Simulation summary

Crystal, Symmetry, System, Theory, Remark, Result
Ba4La6O25Si6, "Pm, #6", -, r2SCAN meta-GGA, -, density 5.12 g/cm³; energy above competing phases 37 meV/atom; cohesive energy 6.63 eV/atom
LaNb3O6, "P63/mcm, #193", -, r2SCAN meta-GGA, -, density 6.26 g/cm³; energy above competing phases -48 meV/atom; cohesive energy 7.02 eV/atom
FeGeIrRu, "P21/m, #11", -, r2SCAN meta-GGA, -, magnetic moment 0.0 μB per atom
AlGa4N5, "I-4m2, #119", -, r2SCAN meta-GGA, -, density 5.57 g/cm³; energy above competing phases 12 meV/atom; cohesive energy 4.71 eV/atom
BiMg4Al5Te10, P1, -, r2SCAN+rVV10, -, density 4.41 g/cm³; energy above competing phases 22 meV/atom; cohesive energy 3.34 eV/atom
BCdHf, "P-3m1, #164", -, r2SCAN+rVV10, -, density 10.77 g/cm³; energy above competing phases 8 meV/atom; cohesive energy 5.35 eV/atom; states at Fermi level 0.21 per eV per atom
Hf5Ta3N12, Pm, (10-2) surface, r2SCAN meta-GGA, -, surface energy 1.4 J/m²
AcC9, "P-3m1, #164", (0001)-oriented surface, r2SCAN+D4, -, surface energy 0.2 J/m²
Ga2LiNaTe4, "I-4, #82", -, r2SCAN+rVV10, -, formation energy -0.7 eV per atom
Ir4SbTa, "I4/mmm, #139", -, r2SCAN meta-GGA, -, formation energy -0.4 eV per atom
Ga2Ge3O16Zn7, "P2, #3", -, r2SCAN meta-GGA, -, calculated band gap 2.4 eV
Al9Co2Sr, "P6/mmm, #191", "(21-30)-oriented surface, spin-restricted", r2SCAN meta-GGA, -, surface energy 1.5 J/m²
MoSe14V6, "R3, #146", -, r2SCAN+D4, -, density 5.75 g/cm³; energy above competing phases 24 meV/atom
Cu3Ni2TaO6, C2/m, -, r2SCAN+U, -, bulk modulus 148 GPa
Al2OsRu2Ti, "Pmma, #51", (001)-oriented surface, r2SCAN meta-GGA, "on the second side of (001), next to Al and Ru", barrier to splitting adsorbed N2 in r2SCAN 2.10 eV; barrier to splitting gaseous N2 in r2SCAN 1.13 eV; energy of N2's fragments side by side in r2SCAN -0.63 eV; transition-state energy for splitting N2 in r2SCAN 1.130 eV
Bi2Mg5Te2, "I-42d, #122", (110)-oriented surface, r2SCAN+rVV10, -, surface energy 0.5 J/m²